DFT results

According to HSE06+SOC, B for Ge in plane 3 (site 3, with 2 Ge and 2 Si as neighbours) at a contact of amorphous Ti0.50(Si,Ge)0.50 on Si0.5Ge0.5, sample 1 has an energy of segregation from the bulk of -0.584 eV and an electron barrier height shift of 0.658 eV.
According to PET-MAD (a learned potential), the O/Pt(111) system at an applied strain of -3% has an adsorption energy E_ads of O at 1/4 monolayer of -1.87 eV, an adsorption energy E_ads of the O added between 1/4 and 1/2 ML of -0.959 eV, an incremental adsorption energy of O from 1/2 to 1 ML coverage of 0.415 eV and a vertical vibrational frequency of oxygen at a coverage of 1/4 monolayer of 489 cm^-1.
According to PET-MAD (a learned potential, unrelaxed), sample 2 of silicon contacted by amorphous Ti₀.₃₃Si₀.₆₇ with the Si atom at site 3 of plane 1 (adjacent to 2 Ti and 4 Si) replaced by Sb has an energy of segregation from the bulk of -0.171 eV.
According to PET-MAD (a learned potential), a Σ7(123) grain boundary in Mo with its tight atom taken out, in a 2-fold cell has a per-defect segregation energy of -1.12 eV, an EGB of 2.39 J/m² and an excess volume Vex of 0.292 Å.
At the LDA (CP2K, on a learned potential's structure) level, a Σ13(510) grain boundary in Mo with S in hole 1 and O in hole 2 shows an area-specific resistance of 1.096 fΩ m².
At the PET-OMATPES (a learned potential) level, a Σ5(310) grain boundary in Co, second form, with B in hole 1 and B in hole 3 shows a per-defect segregation energy of -1.55 eV, an EGB of -0.776 J/m² and an excess volume Vex of 0.790 Å.
According to DFT (r2SCAN), wide model 1 of the a-Ti₀.₅₀(Si,Ge)0.50/Si₀.₅Ge₀.₅ interface with S_Ge in plane 2 (site 3, first shell of 2 Ge and 2 Si) has an added volume ΔV from the dopant of -1.14 Å3, a remaining energy difference once the dopant is removed of 0.0022 eV and an absolute residual ΔV after dopant removal of 0.27 Å3.
At the PET-MAD (a learned potential) level, Si hopping along Ge(for Si²⁺)-O-Si²⁺ at a Si(001)/SiO2 interface, model A (across 10: Si-O-Si 139°) shows a total-energy change for the migration step of 0.918 eV and an energy barrier for the hop of 1.72 eV.
According to PET-MAD (a learned potential), O on Ag(111) exposed to 300 L O₂ at 600 K has an adsorption energy E_ads of the final O adatoms of -1.42 eV and an average E_ads of O of -1.40 eV.
At the r2SCAN (VASP, on a learned potential's structure) level, the germanium atom hopping via Si⁰–C–CH₂, with carbon in place of Si⁺ and CH₂ in place of oxygen, in model A of the +1.4%-strained Si(110)–SiO₂ interface (entry no. 46, Si–Si distance 2.36 Å, Si–O–Si angle 146°) shows a total-energy change for the migration step of -0.506 eV and an energy barrier for the hop of 1.68 eV.
At the HSE06 (our DFT code) level, atomic oxygen on the Al monolayer supported on Ti(0001) at a strain of -4.5% shows an adsorption energy E_ads of O at 1/4 monolayer of -4.45 eV, an adsorption energy E_ads of the O added between 1/4 and 1/2 ML of -4.68 eV, an incremental adsorption energy of O from 1/2 to 1 ML coverage of -5.26 eV and an adsorption-induced work-function shift ΔΦ at θ = 1/4 ML of -0.07 eV.
According to r2SCAN (VASP, relaxed), silicon contacted by amorphous Ti₀.₅₀Si₀.₅₀ (sample 23) with Sn in place of Si at site 1 of plane 4 (4 neighboring Si atoms) has an energy of segregation from the bulk of 0.057 eV, an electron barrier height shift of -0.0384 eV and an added volume ΔV from the dopant of 7.18 Å3.
At the PET-MAD (a learned potential) level, a (10-13) grain boundary in Ru with C in hole 1 and S for its roomy atom and C for its tight atom, in a 2-fold cell shows a per-defect segregation energy of 0.136 eV and an excess volume Vex of 0.812 Å.
According to a tunnelling model on r2SCAN (VASP, relaxed, force limit: 0.01), S substituting for Si in the film (site 15, 6 Ti and 2 Si neighbors) of the amorphous Ti₀.₅₀Si₀.₅₀/Si contact (wide sample 8) has a log10(ρc [Ω·cm²]) of -9.10.
At the a tunnelling model on r2SCAN (VASP, relaxed) level, silicon contacted by amorphous Ti₀.₅₀Si₀.₅₀ (sample 3) with B in place of Si at site 1 of plane 5 (4 neighboring Si atoms) shows a log10(ρc [Ω·cm²]) of -9.31.
According to RPA (GPAW), O on Ni(111) has an adsorption energy E_ads of O at 1/4 monolayer of -1.78 eV.